SOGGA run on trirutile-type NiO6Ta2, cadmium substituting for tantalum (CdTa), site fraction 1/8 finished: net spin magnetization integrated over the cell = 5.002 μ_B, maximum local spin moment = 1.331 μ_B
r2SCAN+D3(BJ)-ATM run on CrVO4-type O4PV, neutral phosphorus monovacancy (v_P), periodic cell with 36 atoms (remark: not the ground state) finished: net spin magnetization integrated over the cell = 7 μ_B, maximum local spin moment = 1.296 μ_B
LDA run on delafossite CuGaO2 [R-3m], Mo substituting for Cu, 25% Mo (remark: doubtful: the moment doesn't fit the electron count, so bands are partly filled on this k-mesh) finished: net spin magnetization integrated over the cell = 4.595 μ_B, maximum local spin moment = 2.933 μ_B
AK13 run on Cu2O4Zn [I4_1/amd], gallium substituting for zinc (GaZn), site fraction 1/4 (remark: not the ground state) finished: net spin magnetization integrated over the cell = 15 μ_B, maximum local spin moment = 0.902 μ_B
PBEsol run on high-pressure delta-O5V2, iridium substituting for vanadium (Ir_V), site fraction 1/8 finished: net spin magnetization integrated over the cell = 2 μ_B, maximum local spin moment = 0.679 μ_B
PBEsol+U run on HfMoO10V2 [Pmn2_1], tin substituting for vanadium (Sn_V) (site 2 of 2), site fraction 1/4 finished: net spin magnetization integrated over the cell = 1 μ_B, maximum local spin moment = 0.550 μ_B
HSE06 run on Br3K [R-3m], selenium substituting for bromine (SeBr) (2-fold site), site fraction 1/24 finished: net spin magnetization integrated over the cell = 1 μ_B, maximum local spin moment = 0.588 μ_B
PBEsol run on Ba2CdF2Se2 [P-4m2], sulfur substituting for fluorine (SF) (site 1 of 2), site fraction 1/8 finished: net spin magnetization integrated over the cell = 0.988 μ_B, maximum local spin moment = 0.296 μ_B
PBEsol+SOC run on L12 Pd3V, lanthanum substituting for vanadium (La_V), site fraction 1/8 (remark: doubtful) finished: net spin magnetization integrated over the cell = 8.482 μ_B
PBEsol run on cryolite (AlF6Na3), neutral sodium monovacancy (VNa) (8-fold site), periodic cell with 40 atoms finished: net spin magnetization integrated over the cell = 1 μ_B, maximum local spin moment = 0.092 μ_B
revTPSS run on scheelite-type MoO4Sr [I4_1/a], aluminum substituting for molybdenum (AlMo), site fraction 1/4 finished: net spin magnetization integrated over the cell = 3 μ_B, maximum local spin moment = 0.563 μ_B
HSE06+D3(BJ) run on Hf2ZrVSe8 [P2/m], neutral Hf vacancy (site 2 of 2), 24-atom cell finished: net spin magnetization integrated over the cell = 2.693 μ_B, maximum local spin moment = 1.711 μ_B